Simulation summary

We ran HSE06 ΔSCF on r2SCAN+rVV10 geometries on a Si atom (in Cl4Si2; bonded to Cl and Si, and to O of the surface) of the adsorbed product of the step O-Si(SiCl3)Cl2* + H → O-Si(SiCl3)Cl* + HCl (earlier: Si2Cl6 binds at O-H and loses Cl as HCl; SiCl3 = trichlorosilyl) on (101) face of alpha-cristobalite SiO2 carrying 4.9 hydroxyls per square nanometre as single silanols (coverage 0.61 per nm²) (remark: not checked against measurements; the product may have lower forms) and found that its core-level Si 2p3/2 binding-energy shift (relative to Si bonded to 3 Cl and Si in gaseous Si2Cl6) is -1.42 eV.
We ran RPBE ΔSCF on r2SCAN+rVV10 geometries on a Si atom (bonded to O and 3 C) of intact adsorbed SiMe3(OH) on clean (110)-oriented RuAl surface (coverage 1.00 per nm²) (remark: not checked against measurements; the hole is probably overscreened in this small cell) and found that its core-level Si 2p3/2 binding-energy shift (relative to Si bonded to O and 3 C in gaseous SiMe3(OH), after adding the adsorbate-free surface's work function) is -0.38 eV.
We ran PBEsol ΔSCF on r2SCAN+rVV10 geometries on a Si atom (in H7NSi3; bonded to 2 H and N, and to Si and Ni of the surface) of reacted trisilylamine (split into H7NSi3 (on Ni and Si), H (on Si) and H (on Ni)) on clean NiSi(010) (Pnma setting, b the shortest axis) (coverage 0.89 per nm²) (remark: not checked against measurements; the thin slab distorts; the surface is metastable, as it has a lower form; other products may be lower) and found that its core-level Si 2p3/2 binding-energy shift (relative to Si bonded to 3 H and N in gaseous SiH3(NSi2H6), after adding the adsorbate-free surface's work function) is -1.71 eV.
When a Si atom (in C4H13N2Si; bonded to H and 2 N, and to O of the surface) of the adsorbed product of the step O-H* + SiH(NMe2)3 → O-SiH(NMe2)2* + HNMe2 on hydroxylated α-Al2O3(0001), with 15.3 bridging OH per nm² (coverage 0.73 per nm²) is calculated with PBEsol ΔSCF on r2SCAN+rVV10 geometries (remark: not checked against measurements; the product may have lower forms), the core-level Si 2p3/2 binding-energy shift (relative to Si bonded to H and 3 N in gaseous SiH(NMe2)3) is -0.44 eV.
We ran r2SCAN ΔSCF on r2SCAN+rVV10 geometries on a Si atom (bonded to H and 3 N, and to N of the surface) of intact adsorbed SiH(NMe2)3 on clean (100)-oriented TiN surface (coverage 0.86 per nm²) (remark: not checked against measurements; the hole is probably overscreened in this small cell) and found that its core-level Si 2p3/2 binding-energy shift (relative to Si bonded to H and 3 N in gaseous SiH(NMe2)3, after adding the adsorbate-free surface's work function) is -1.12 eV and its final-state (screening) part of the Si 2p3/2 shift (relative to Si bonded to H and 3 N in gaseous SiH(NMe2)3, after adding the adsorbate-free surface's work function) is -2.34 eV.
We ran RPBE ΔSCF on r2SCAN+rVV10 geometries on a Si atom (in C3H9Si; bonded to 3 C, and to O of the surface) of reacted SiMe3(OMe) (split into C3H9Si (on O) and CH3O (on Mo)) on Mo(110)-(2×1)-O (θ = 1/2, 3-fold hollow sites) (coverage 0.89 per nm²) (remark: not checked against measurements; other products may be lower) and found that its core-level Si 2p3/2 binding-energy shift (relative to Si bonded to O and 3 C in gaseous SiMe3(OMe), after adding the adsorbate-free surface's work function) is -0.22 eV.
When a Si atom (in H2ISi; bonded to 2 H and I, and to N of the surface) of the adsorbed product of the step N-H* + SiH2I2 → N-SiH2I* + HI on β-Si3N4(0001) slab terminated by 6.0 NH2 and 6.0 NH per square nanometer of surface (coverage 0.67 per nm²) is calculated with r2SCAN ΔSCF on r2SCAN+rVV10 geometries (remark: not checked against measurements; the product may have lower forms), the core-level Si 2p3/2 binding-energy shift (relative to Si bonded to 2 H and 2 I in gaseous SiH2I2) is -2.36 eV, the initial-state part of the Si 2p3/2 shift (relative to Si bonded to 2 H and 2 I in gaseous SiH2I2) is -1.63 eV and the final-state (screening) part of the Si 2p3/2 shift (relative to Si bonded to 2 H and 2 I in gaseous SiH2I2) is -0.73 eV.
We ran HSE06 ΔSCF on r2SCAN+rVV10 geometries on a Si atom (in SiH3; bonded to 3 H, and to O of the surface) of reacted Si2H6 (split into SiH3 (on O) and SiH3 (on Zr)) on bare (-111) surface of monoclinic ZrO2 (coverage 0.75 per nm²) (remark: not checked against measurements; other products may be lower) and found that its core-level Si 2p3/2 binding-energy shift (relative to Si bonded to 3 H and Si in gaseous Si2H6) is -0.35 eV.
We ran r2SCAN ΔSCF on r2SCAN+rVV10 geometries on a Si atom (bonded to 3 C and Cl) of intact adsorbed SiMe3Cl on bare (-111) surface of monoclinic HfO2 (coverage 0.76 per nm²) (remark: not checked against measurements; at best metastable, as a reacted form is lower) and found that its core-level Si 2p3/2 binding-energy shift (relative to Si bonded to 3 C and Cl in gaseous SiMe3Cl) is -0.06 eV, its initial-state part of the Si 2p3/2 shift (relative to Si bonded to 3 C and Cl in gaseous SiMe3Cl) is 1.02 eV and its final-state (screening) part of the Si 2p3/2 shift (relative to Si bonded to 3 C and Cl in gaseous SiMe3Cl) is -1.08 eV.
When a Si atom (in H7NSi3; bonded to 3 H and N, and to Ti of the surface) of reacted trisilylamine (split into H8NSi3 (on Si and Ti) and H (on Si and Ti)) on clean C54 TiSi2(001) surface (coverage 0.64 per nm²) is calculated with PBEsol ΔSCF on r2SCAN+rVV10 geometries (remark: not checked against measurements; the thin slab distorts; the surface is metastable, as it has a lower form; other products may be lower), the core-level Si 2p3/2 binding-energy shift (relative to Si bonded to 3 H and N in gaseous SiH3(NSi2H6), after adding the adsorbate-free surface's work function) is -2.05 eV.
We ran PBEsol ΔSCF on r2SCAN+rVV10 geometries on a Si atom (in C6H18N3Si; bonded to 3 N, and to Ir of the surface) of reacted SiH(NMe2)3 (split into C6H18N3Si (on Ir) and H (on Ir)) on bare Ir(111) (coverage 0.98 per nm²) (remark: not checked against measurements; other products may be lower) and found that its core-level Si 2p3/2 binding-energy shift (relative to Si bonded to H and 3 N in gaseous SiH(NMe2)3, after adding the adsorbate-free surface's work function) is 0.45 eV.
We ran r2SCAN ΔSCF on r2SCAN+rVV10 geometries on a Si atom (bonded to H and 3 N) of intact adsorbed SiH(NMe2)3 on clean (10-10)-oriented AlN surface (coverage 1.08 per nm²) (remark: not checked against measurements; at best metastable, as a reacted form is lower) and found that its core-level Si 2p3/2 binding-energy shift (relative to Si bonded to H and 3 N in gaseous SiH(NMe2)3) is 1.44 eV, its initial-state part of the Si 2p3/2 shift (relative to Si bonded to H and 3 N in gaseous SiH(NMe2)3) is 2.66 eV and its final-state (screening) part of the Si 2p3/2 shift (relative to Si bonded to H and 3 N in gaseous SiH(NMe2)3) is -1.22 eV.